Simulation summary

Within r²SCAN+D3(BJ)-ATM, AgRhS2 (P-3m1, No. 164) is found to have a formation energy per atom of -0.46 eV/atom.
tantalum diarsenide (P4/nmm, No. 129) was studied in r²SCAN+SOC, where its formation energy per atom equals -0.26 eV/atom.
Within PBEsol, Ta3Cu2Al3 (P3m1, No. 156) is found to have a formation energy per atom of -0.01 eV/atom.
Within TPSS, ZrAl2Ga (P4/mmm) (remark: doubtful: it includes the strain energy of another functional's geometry) is found to have a formation energy per atom of -0.49 eV/atom.
Within HSE06, Ti3VC2Ga2 (P3m1, No. 156) is found to have a formation energy per atom of -0.83 eV/atom.
Within MS2, InAl3P4 (I-42m) (remark: doubtful: it includes the strain energy of another functional's geometry) is found to have a formation energy per atom of -0.62 eV/atom.
Within optPBE-vdW, La5C (R-3m, No. 166) is found to have a formation energy per atom of -0.09 eV/atom.
Within r²SCAN+D3(BJ), TiTe2S (P2_1/m, No. 11) is found to have a formation energy per atom of -0.79 eV/atom.
Pd2NiSn (Fm-3m) was studied in LDA, where its formation energy per atom equals -0.30 eV/atom.
Within PET-OMAD-S (machine-learned potential), Ga6PAs4Sb (P3m1, No. 156) is found to have a formation energy per atom of -0.27 eV/atom.
Sr2MgTeO6 (C2/m, No. 12) was studied in r2SCAN, where its formation energy per atom equals -2.55 eV/atom.
Within PBEsol+D3(BJ), HInO2 (R3m) (remark: doubtful) is found to have a formation energy per atom of -1.60 eV/atom.
Experiment gives SnS (Pnma) a formation enthalpy of -100 kJ/mol (298 K). Within optB88-vdW, stannous sulfide (P3m1, No. 156) (remark: doubtful: it relaxed to a cell whose proportions differ from the given one's by over 8%) is found to have a formation energy per atom of -0.63 eV/atom.
Within SevenNet-0 (machine-learned potential), CaY2InC (P4/mmm, No. 123) is found to have a formation energy per atom of -0.42 eV/atom.
Ba2N2F (C2/c, No. 15) was studied in rev-vdW-DF2 (remark: doubtful: it includes the strain energy of another functional's geometry), where its formation energy per atom equals -1.66 eV/atom.
Within LDA, HfNbCSn (P63mc) is found to have a formation energy per atom of -0.70 eV/atom.